DFT results

Within LDA on r2SCAN+rVV10 geometries, a free-standing Hf0.5Zr0.5O2 slab (parent phase: tetragonal P42/nmc, orientation: (112), cation layers: 8) (3.6 x 3.6 x 5.2 Å reference cell for hkl, interleaved Hf and Zr planes, top and bottom surfaces each with 4 H2O adsorbed per 37 Å² cell) (remark: the same calculation in r2SCAN+rVV10 missed its lab check; it may have no barrier to the lower form; only metastable) is found to have a surface formation energy (mean of both faces, relative to the crystal and free H2O at 0 K) of -1.1 J/m^2.
the reaction IrHCl2* + H* → IrCl2* + H2* on Ir(111) was studied in harmonic transition-state theory on r2SCAN+rVV10//rev-vdW-DF2 (remark: the same calculation in rev-vdW-DF2 missed its lab check on barriers; only an estimate, as no saddle converged), where its log10 of the forward rate constant in s⁻¹ at 200 °C, per site at unit coverages equals -1.8, its log10 of the forward rate constant in s⁻¹ at 300 °C, per site at unit coverages equals 1.3 and its log10 of the forward rate constant in s⁻¹ at 400 °C, per site at unit coverages equals 3.5.
Within transition-state theory on rev-vdW-DF2//r2SCAN+rVV10, the reaction SiHCl3(g) → SiHCl2* + Cl* (dissociative adsorption) at the two atoms of one dimer (bare Si and bare Si) on Si(001)-2×1 with H background coverage around the reaction site and one Ge atom just beneath that site (periodic surface cell, 2.36 nm²) (remark: r2SCAN+rVV10 missed its lab check on barriers) is found to have a log10 of the reaction rate per free site in s⁻¹ from the gas at 1 Torr and 400 °C of 1.8, a log10 of the reaction rate per free site in s⁻¹ from the gas at 1 Torr and 600 °C of 1.7, a log10 of the reaction rate per free site in s⁻¹ from the gas at 1 Torr and 800 °C of 1.7, a log10 of the reaction rate per free site in s⁻¹ from the gas at 1 Torr and 1000 °C of 1.7, a log10 k (s⁻¹) for barrier crossing from the adsorbed state, 400 °C of 10.4 and a log10 k (s⁻¹) for barrier crossing from the adsorbed state, 600 °C of 10.7.
A Ga atom (bonded to 4 O; to 5 O without the defect; 3.27 Å from the defect) at an O vacancy holding two H (charge 0; as two H on metals; the missing O was bonded to 1 In and 2 Ga; nearest metals Ga at 1.9 Å, In at 2.4 Å, In at 3.1 Å, Ga at 3.3 Å and Ga at 3.4 Å) in amorphous indium-gallium oxide (1:2 In:Ga) was studied in r²SCAN (remark: such values missed their lab check; a learned potential made the glass; includes a lasting rearrangement of the glass), where its gallium-71 quadrupolar coupling C_Q equals 14.3 MHz and its quadrupolar asymmetry parameter η_Q equals 0.84.
Within RPBE on r2SCAN geometries, the coherent twin boundary on (111) in Ru in Fm-3m (remark: not checked against measurements) is found to have a fault energy per unit area of -222 mJ/m².
Si diffusion by exchange with a vacancy in cubic TaC in Fm-3m, cubic (substitutional on the Ta site, paired with V_Ta) was studied in r²SCAN, where its Bader charge on Si at the saddle point equals 2.13 e, its m_Si at the TS equals 0.0 Bohr magnetons, its relaxation volume at the saddle point equals 4.2 Å^3 and its nearest silicon-carbon distance at the transition state equals 1.86 angstrom.
Ni hopping between interstitial positions in tetragonal Mo2N in I41/amd, tetragonal was studied in r²SCAN, where its Bader charge on Ni at the saddle point equals -0.15 e, its m_Ni at the TS equals 0.0 Bohr magnetons, its relaxation volume at the saddle point equals 14.9 Å^3, its nearest nickel-nitrogen distance at the transition state equals 2.03 angstrom and its nearest nickel-molybdenum distance at the transition state equals 2.16 angstrom.
Within r²SCAN, wurtzite-structure AlN with 45.8% of its cation sites occupied by Sc (σ = 0, Al26Sc22N48 SQS (one configuration), homogeneous P reversal, wurtzite → h-BN-like → inverted wurtzite) (remark: the same calculation in r2SCAN+rVV10 missed its lab check; real films switch at far lower fields) is found to have an intrinsic E_c from the steepest slope of the path (forward) of 6.0 MV/cm and an intrinsic coercive field from max. dE/dP along the path, backward switching of 6.6 MV/cm.
Within r2SCAN+rVV10, the monoclinic P21/c phase of ZrO2 with 12.5% of its cations replaced by cerium atoms grouped on neighbouring sites (variable-cell relaxation to zero stress, Zr28Ce4O64 supercell) (remark: not checked against measurements) is found to have an energy relative to the polar orthorhombic Pca2_1 phase of -7.5 meV per formula unit.
W in place of one Si atom in the top plane of the Ru/Si-terminated CsCl-type RuSi(110) surface was studied in BEEF-vdW on rescaled rev-vdW-DF2 geometries (remark: the same calculation in rev-vdW-DF2 missed its lab check on pure metals), where its W_Si defect formation energy with chemical potentials from solid W and solid Si equals 2.07 eV and its ΔE_seg (this site minus the equivalent site at 4.2 Å depth) equals -0.06 eV.
the perovskite modification of LaScO3 (biaxially strained (110) film, ε = -2%, Pnma structure, a_pc ≤ b_pc, single domain, clamped (constant strain), T = 0 K) was studied in GGA-PBEsol (remark: not checked against measurements), where its large-signal out-of-plane permittivity over ±1 MV/cm equals 28.7, its P_ind normal to the film (E = 1 MV/cm) equals 2.46 μC/cm2 and its energy-storage density W at 1 MV/cm normal to the film equals 1.23 J/cm³.
Within PBE0-D3(BJ)//ωB97X-D3(BJ), gaseous SiF3(NHMe) (name: trifluoro(methylamino)silane) (remark: not checked against measurements) is found to have a vertical IP of 10.17 eV and an adiabatic IE of 9.49 eV.
Within r2SCAN+rVV10, the reaction Sc(Me2amd)3* → Sc vacancy + Sc(Me2amd)3(g) (Me2amd = N,N'-dimethylacetamidinate) at a top Sc atom (originally bonded to 5 F) on ScF3(100) at its fivefold site (1.62 nm^2 surface supercell) (remark: not checked against measurements; a state may be metastable; includes a rearrangement of the surface; the vacancy's form may be peculiar to r2SCAN+rVV10) is found to have a desorption energy of the volatile etch product of 4.55 eV.
Within PBEsol ΔSCF on r2SCAN+rVV10 geometries, a Si atom (bonded to N and 3 C; one of 2 alike) of intact adsorbed SiMe3(NHSiMe3) on bare Si(100) slab with p(2×2) dimer buckling (surface coverage 0.85 nm⁻²) (remark: its lab check passed, but had no case like this; at best metastable, as a reacted form is lower) is found to have a Si 2p3/2 binding energy (referenced to the vacuum level of the adsorbate-free surface, calibrated to one measured line) of 106.53 eV and an E_B(Si 2p3/2) − E_B(substrate Si 2p3/2) of 2.19 eV.
Within r2SCAN+rVV10, (Y, V) co-doped monoclinic ZrO2 (P21/c) with 9.38% Y and 9.38% V on the cation sites (fully relaxed Zr26Y3V3O64 supercell, one special quasi-random structure) is found to have a lattice angle β of 98.2 ° and a V/N_cation of 35.31 Å^3.
Within HSE06 on r2SCAN geometries, a Ga atom (bonded to 5 O at 1.87 to 2.12 Å) in amorphous Ga2O3 (defect-free, quenched sample 2) (remark: such values missed their lab check; a learned potential made the glass) is found to have a gallium-71 quadrupolar coupling C_Q of -19.0 MHz.
the reaction NiH(tmeda)Cl* → Ni(tmeda)Cl* + H* on Al/Ni-terminated NiAl(110) (tmeda: tetramethylethylenediamine) was studied in r2SCAN+rVV10//rev-vdW-DF2 (remark: the same calculation in rev-vdW-DF2 missed its lab check; further bonds break past the saddle), where its activation energy (E_a) relative to the adsorbed reactant state equals 0.50 eV.
An In atom (with a share of the trapped electrons; neighbours O at 2.14, 2.16, 2.45 and 2.48 Å; nearest metal In at 2.97 Å; 2.95 Å from the defect) at interstitial H (charge -1; as a hydroxyl; nearest metals Zn at 2.5 Å, In at 2.8 Å, Ga at 2.9 Å, In at 2.9 Å and Ga at 3.5 Å) in InGaZnO4 (amorphous, low density, 4.75 g/cm³) was studied in r2SCAN ΔSCF (remark: not checked against measurements; a learned potential made the glass; it may ionize in a larger cell; metals trap two of the electrons, and in HSE06 such forms are almost never as stable as charge +1; includes a lasting rearrangement of the glass; without the cell's charged background, about 0.2 eV higher per unit of positive charge), where its XPS chemical shift ΔE_b of the In 3d level relative to its mean in the defect-free film equals -0.67 eV.
the gas-phase reaction La(OiPr)3 → La(OiPr)2 + OiPr was studied in a collision-limit estimate on CCSD(T)//PBE0-D3(BJ) (remark: not checked against measurements), where its upper bound on log10(k∞/s⁻¹) at 200 °C equals -31.1, its upper bound on log10(k∞/s⁻¹) at 300 °C equals -22.2 and its upper bound on log10(k∞/s⁻¹) at 400 °C equals -16.0.
An Ir_Al center in zinc-blende AlAs in F-43m, cubic was studied in r2SCAN with HSE06 band edges + a polaron self-interaction correction (remark: spin-orbit coupling matters here, and is left out; less sure for a partly filled d or f shell), where its trap level E_t − E_v (+/0) equals 0.86 eV and its donor ionization energy (+/0) equals 1.23 eV.
Within r2SCAN on r2SCAN+rVV10 geometries, the reaction Si-O + H2O → Si-OH + H-O of one molecule with one Si-O bond in Zn2SiO4 glass (at one 1.6 Å bond chosen for a low-energy saddle point, where the Si under attack has 4 O neighbours and the leaving O has 1 Si and 1 Zn, its other bond lying at 109° to this one) (remark: barely checked against measurements; a learned potential made the glass; other bonds change too; probably about 0.2 eV too low, to judge by coupled cluster on molecules; the search is unsure in glasses with a metal; the highest of 2 saddles; includes the molecule's move from another atom, where it may react more easily) is found to have an E_act with respect to the molecule's most favorable state next to the bond of 0.79 eV.
Within transition-state theory on r2SCAN+rVV10, the reaction MoO2Cl2 → MoO2Cl* + Cl* at a full inhibitor layer of 1,3-dimethylimidazol-2-ylidene (bound by IMe → C5H7N2* + ½ H2; 2.6 per nm²), less one molecule per cell, on clean Mo(110) (10 Pa gas pressure, 1.54 nm² cell) (remark: not checked against measurements; a structure isn't fully relaxed; from a constrained structure, not a true saddle; with estimated vibrations) is found to have an Arrhenius activation energy of the reaction from the adsorbed state at 400 °C of 1.04 eV, a log10 of the prefactor of the reaction from the adsorbed state in s⁻¹ at 400 °C of 13.2, a log10(k/s⁻¹) from the adsorbed state at 400 °C of 5.4 and a log10 of the back-reaction rate constant in s⁻¹ at 400 °C of 10.7.
the reaction iPr-amd* → CH3CH(CH2)NC(CH3)NCH(CH3)CH3* + H* on Co(0001) (iPr-amd: N,N'-diisopropylacetamidinate) was studied in rev-vdW-DF2 (remark: not checked against measurements), where its reaction energy with each species adsorbed separately equals -0.18 eV.
Within GGA-PBEsol, N on O's site next to a vacancy of O in alpha-Al2O3 in R-3c (in the lowest form on its migration path) (remark: a rival form or path lies close; not checked against measurements) is found to have a defect relaxation volume in charge state -1 at E_F = E_VBM of 1.8 Å^3 and a relaxation volume ΔV_rel of the -1 charge state, Fermi energy at the conduction band edge of -6.3 Å^3.
Within a collision-limit estimate on PBE0-D3(BJ), the gas-phase reaction BH2(OMe) → BH2 + OMe (remark: not checked against measurements) is found to have an upper bound on log10(k∞/s⁻¹) at 200 °C of -44.0, an upper bound on log10(k∞/s⁻¹) at 300 °C of -33.1 and an upper bound on log10(k∞/s⁻¹) at 400 °C of -25.4.
Within r²SCAN, Pt on Si's site in alpha-quartz SiO2 in P3221 (in its lowest form at each charge) (remark: the spin is unsure; the supercell may bias an open shell's anisotropy; not checked against measurements) is found to have a lowest eigenvalue of the elastic dipole tensor in charge state +1, with the Fermi level at the VBM (positive for lattice expansion) of -5.5 eV, an intermediate principal value of the elastic dipole tensor (positive = expansive) for charge state +1, Fermi level at the VBM of 0.7 eV and a highest principal component of the elastic dipole tensor, P_max (charge state +1, Fermi level at the valence band maximum, positive for expansion of the host) of 7.9 eV.
Within HSE06-D3(BJ)//r2SCAN+rVV10, the reaction Ru(dmbd)(CO)3 → C9H9O3Ru* + H* (by C-H scission; Ru(dmbd)(CO)3 = tricarbonyl(2,3-dimethylbutadiene)ruthenium) on a-WO3 with 4.1 OH/nm² (W native oxide model) (simulation cell cross-section 1.46 nm²) (remark: not checked against measurements; one patch of a glass that a learned potential made) is found to have a reaction energy to the adsorbed products, relative to the separated reactants of 0.68 eV.
Within DD-PBE0, F on O's site in amorphous In-Ga-Zn oxide (In:Ga:Zn = 3:1:2) (at an O site originally bonded to Zn at 1.96 Å, Zn at 2.05 Å, In at 2.11 Å, In at 2.31 Å, Fermi level at the conduction band minimum, against ½F2 and ½O2) (remark: a learned potential made the glass; not checked against measurements; one site in one model) is found to have a formation energy at charge +1 of -1.10 eV and a formation energy at charge -1 of 0.11 eV.
Within HSE, Al on Ga's site next to a vacancy of Ga in zinc-blende GaP in F-43m (in the lowest form on its migration path) (remark: a rival form or path lies close; not checked against measurements) is found to have a diagonal component of the isotropic elastic dipole tensor, P_11 = P_22 = P_33 (charge state -3, E_F at VBM, positive for lattice expansion) of -6.3 eV.
an N dangling bond (backed by three Ga) with O in place of the N near the interface of Al2O3 on GaN(0001) (1.3 Å deep in GaN, interface 2, N-face (000-1) GaN/Al2O3) was studied in HSE (remark: one site in one model), where its total spin magnetization in charge state 0 equals 0.00 Bohr magnetons, its d(O–Ga), shortest bond of the O atom, q = 0 equals 1.908 angstrom and its atomic charge of O in the intrinsic atomic orbital basis, charge state 0 equals -0.74 e.
Within transition-state theory with Eckart tunneling on ωB97M-V//ωB97X-D3(BJ) (ωB97X-V for some structures), the gas-phase silylation reaction MoOCl4 + SiH2Cl2 → MoO(SiHCl2)Cl3 + HCl (remark: not checked against measurements) is found to have a log10 k_HPL at 100 °C (k in cm³/molecule/s) of -33.0, a log10 k_HPL at 200 °C (k in cm³/molecule/s) of -29.1, a log10 k_HPL at 300 °C (k in cm³/molecule/s) of -26.5 and a log10 k_HPL at 400 °C (k in cm³/molecule/s) of -24.6.
A vacancy of O next to a vacancy of O in alpha-quartz GeO2 in P3121 (charge -1, spin 1/2, about C2 symmetry, nucleus: O with 2 Ge at 1.72 to 1.81 Å, 4.15 Å from the atom with the most spin, mean of 2 alike) was studied in r2SCAN on HSE06 geometries (remark: in a test radical the isotropic part was over 25% off the all-electron value), where its isotropic part of the ¹⁷O hyperfine tensor equals -39.0 MHz and its ¹⁷O axial hyperfine parameter b with A∥ = a + 2b equals -8.49 MHz.